rev-vdW-DF2 predicts that a two-dimensional (2D) nanosheet of SnPtSe4 (tin platinum selenide) in P2/m (thickness 1 layer) has a theoretical electronic band gap of 0.9 eV.
PBE0@PBE gives a (110) film of InAs (about 9 Å thick, with Sb for the outermost As) a theoretical minimum direct energy gap of 1.861 eV.
PBEsol predicts that MnBiRu2O6 (manganese bismuth ruthenium oxide) in R3 has an E_f of -1.0 eV per atom.
PBEsol predicts that the (10-10) face of Sc2InAl3N6 (scandium indium aluminum nitride) in P31m (9.8 Å thin film) has a surface formation energy of 1.5 J m-2.
PET-OMAD-S (machine-learned potential) gives TiGeSi in C2/c an atomic volume of 15 Å3/atom.
PBE gives the (100) face of Na2LiCo3O6 (sodium lithium cobalt oxide) in C2/m (12.6 Å thin film) a theoretical electronic band gap of 0.6 eV.
LDA gives the (0001) face of TaSi (tantalum silicide) in P6_3/mmc (19.7 Å thin film) a surface formation energy of 1.6 J m-2.
PBEsol predicts that the (11-20) face of Co-Al compound CoAl3 in R-3m (4.2 Å thin film) has a surface formation energy of 1.6 J m-2.
PBE predicts that a neutral Cd-on-Mg antisite (site 1 of 2) in Mg2CdZn3O6 in P3m1 (36-atom cell, from the pure elements) has an E_form of 3.3 eV.
PBEsol gives a (110) film of SiO2 (about 9 Å thick) a CBM depth below vacuum of 4.3 eV.
PBEsol predicts that a neutral Ag monovacancy (V(Ag)) in Ru-Ni-Ag-Al compound RuNi2AgAl4 in P4/mmm (32 atoms per supercell) has a mean density of states in a window of roughly ±0.4 eV centred on E_F of 0.444 states/eV per atom.
PBEsol predicts that the (100) face of Mg3SSe2 in I-4m2 (4.1 Å thin film) has a surface formation energy of 0.5 J m-2.